Within r²SCAN+SOC, Cd substituting for Al (next to 3 Al, 2 Ni and 3 Pt) in PtNi3Cu2Al4 in P3m1 (1 in 16) is found to have an electronic density of states near the Fermi level (within about 0.4 eV) of 0.473 states/eV per atom.
Within MACE-MPA-0 (machine-learned potential), CeAl₂Ge₂ in #164 is found to have an atomic volume of 22 A^3/atom.
Within DFT-HSE06, ordered Cs₂SeTe₀.₅S₁.₅ in #1 is found to have an average Te nearest-neighbor distance of 2.573 Å.
Within DFT-PBEsol, Hg substituting for Al in SrTiPt2Al in I-4m2 (1 in 5) is found to have a substitutional energy of 1.2 eV.
Within DFT-r2SCAN, MoMn2B4 in Immm is found to have a lattice parameter a of 3.005 Å, a lattice parameter b of 3.084 Å and a unit-cell parameter c of 12.89 Å.
CaCo₂BP in #107 was studied in r²SCAN+rVV10, where its electronic density of states near the Fermi level (within about 0.4 eV) equals 0.383 states/eV per atom.
ε-Cu₃Sn in #59 was studied in DFT-PBEsol, where its electronic density of states near the Fermi level (within about 0.2 eV) equals 0.266 states/eV per atom.
Within DFT-r2SCAN, a neutral S vacancy (site 3 of 3) in HgZn3S3Te in R3m (32-atom cell) is found to have a largest single-site spin moment (m_max) of 0.000 Bohr magnetons.
HfCrAs in #189 was studied in MACE-MPA-0 (machine-learned potential) (remark: doubtful: it relaxed to a cell whose proportions differ from the given one's by over 8%), where its atomic volume equals 16 A^3/atom.
Within DFT-r2SCAN, Pt₄In in #15 is found to have a lattice parameter a of 6.965 Å, a lattice parameter b of 14.01 Å and a unit-cell parameter c of 4.178 Å.
Within r²SCAN+SOC, a neutral Ta-on-Mo antisite (Ta(Mo)) in Ta₂Mo in #164 (tantalum-rich, 36 atoms/cell) (remark: doubtful: it includes the strain energy of another functional's geometry) is found to have a defect formation energy of 0.0 eV.
Within DFT-r2SCAN, a neutral native O interstitial (Oᵢ) in In₆ReO₁₂ in #148 (38-site supercell) (remark: doubtful) is found to have a largest single-site spin moment (m_max) of 0.000 Bohr magnetons.
A thin (010)-oriented layer of PtNi₂ (~11 Å thick) was studied in PBEsol+SOC, where its magnetic moment equals 0.6 μB/atom.
Within r²SCAN+rVV10, Ru₄RhNi in #156 is found to have a calculated electronic band gap of 0.0 eV.
An In-for-Sn substitution (In(Sn)) in Cu₂HgSnSe₂Te₂ in #5 (16.7% In substitution) was studied in DFT-PBEsol, where its electronic density of states near the Fermi level (within about 0.4 eV) equals 0.261 states/eV per atom.
Within MACE-MPA-0 (machine-learned potential), the (110) facet of NbW₂Mo in #216 (11.2 Å slab) is found to have a surface energy σ of 2.9 J m⁻².
The (110) facet of Pb₂HgF₆ in #71 (10.0 Å slab) was studied in HISS+SOC, where its calculated minimum direct band gap equals 5.039 eV.
Within DFT-PBEsol, the (11-20) surface of Ga3AlPSb3 in P3m1 (6.3 Å film) is found to have an E_vac − E_VBM of 5.0 eV.
Within DFT-PBEsol, the neutral Sb vacancy (V(Sb)) in half-Heusler NiMnSb in #216 (24-site supercell) is found to have an electronic density of states near the Fermi level (within about 0.4 eV) of 0.412 states/eV per atom, a spin polarization P close to the Fermi level of 32.16 %, a total spin moment m_s of the cell of 31.86 Bohr magnetons and a largest single-site spin moment (m_max) of 3.636 Bohr magnetons.
The (001) surface of BaZnSn2 in Cmcm (7.1 Å film) was studied in DFT-HSE06 (remark: doubtful: it includes the strain energy of another functional's geometry), where its surface energy σ equals 0.6 J m⁻².
Within DFT-r2SCAN, a neutral Pd vacancy (site 2 of 5) in MgVPd14 in P4/mmm (32-atom cell) is found to have an electronic density of states near the Fermi level (within about 0.4 eV) of 1.091 states/eV per atom, a spin polarization P close to the Fermi level of 22.85 %, a total spin moment m_s of the cell of 0.190 Bohr magnetons and a largest single-site spin moment (m_max) of 1.730 Bohr magnetons.
Within vdW-DF-cx, BaMg₂SbBi in #156 is found to have a calculated largest energy gap near the Fermi level of 1.004 eV and a calculated HOMO-LUMO energy gap ΔE_HL of 1.004 eV.
Within vdW-DF3-opt2, ordered Hf₀.₇₅Zr₀.₂₅IrSb in #111 is found to have an enthalpy of formation of -0.6 eV/atom.
MgYNiCu in F-43m was studied in HISS+SOC, where its electronic density of states near the Fermi level (within about 0.2 eV) equals 0.552 states/eV per atom and its average band velocity magnitude at E_F equals 6.633 10⁵ m/s.
In substituting for Zn in Nb3Ir4Zn in P4/mmm (1 in 4) was studied in DFT-r2SCAN, where its lattice parameter a equals 2.887 Å, its unit-cell parameter c equals 14.90 Å, its average bond length at the dopant site (12 nearest neighbors) equals 2.784 Å and its atomic volume change ΔΩ/Ω_0 equals 1.455 %.
In6AlSb7 in Imm2 was studied in DFT-r2SCAN, where its lattice parameter a equals 4.599 Å, its lattice parameter b equals 32.18 Å and its unit-cell parameter c equals 6.492 Å.
The (001) facet of TiTa in #129 (12.9 Å slab) was studied in vdW-DF3-opt1, where its electronic density of states near the Fermi level (within about 0.2 eV) equals 1.577 states/eV per atom.
A neutral Be-on-W antisite in C14 Be2W in P63/mmc (36-atom cell) was studied in DFT-HSE06, where its electronic density of states near the Fermi level (within about 0.4 eV) equals 0.196 states/eV per atom.
Ta8Zn in I4/mmm was studied in DFT-PBEsol, where its elastic constant C33 equals 265.7 GPa, its elastic constant C44 equals 80.54 GPa and its isotropic Poisson ratio (VRH) equals 0.384.
A (0001) film of Co2Si3 (about 9 Å thick, with Ge for the outermost Si) was studied in r²SCAN-L, where its electronic density of states near the Fermi level (within about 0.2 eV) equals 0.719 states/eV per atom.
A neutral native Te interstitial (Teᵢ) in ordered ZnS₀.₂Se₀.₆Te₀.₂ in #8 (30-atom supercell, elemental reference states) was studied in DFT-r2SCAN, where its defect formation energy equals 2.9 eV.
Within r²SCAN+rVV10, Zn substituting for Cu (6-fold site) in ScCu5 in P6/mmm (1 in 30) is found to have an electronic density of states near the Fermi level (within about 0.4 eV) of 0.536 states/eV per atom.